Formula, Symmetry, Theory, Calculated lowest direct bandgap [eV]
AgInZrSe3, P21/m, DFT-HSE06, 1.079